Calculated properties

gaseous SiCpF3, name: (cyclopentadienyl)trifluorosilane / binary-encounter-Bethe (BEB) theory on G0W0 levels//ωB97X-D3(BJ) (remark: not checked against measurements) / total electron ionization cross section at 10 eV 0.147 Å² / total electron ionization cross section at 12 eV 0.602 Å² / total electron ionization cross section at 15 eV 1.68 Å² / total electron ionization cross section at 20 eV 4.64 Å² / total electron ionization cross section at 30 eV 10.1 Å² / total electron ionization cross section at 50 eV 15.1 Å²
OH-containing amorphous SiO2 (OH/Si molar ratio 1/6, cell composition Si36O75H6), reaction Si-OH + HBr → Si-Br + H2O of one molecule with one Si-OH bond, on average for 3 bonds taken as representative / r²SCAN on r²SCAN+rVV10 geometries (remark: the same calculation in r2SCAN+rVV10 missed its lab check on reaction energies; the glass is a bond-switching model; at some sites it includes a lasting rearrangement of the glass) / reaction energy ΔE (from the isolated molecule and bare glass, byproduct released as gas, negative if favorable) 0.67 eV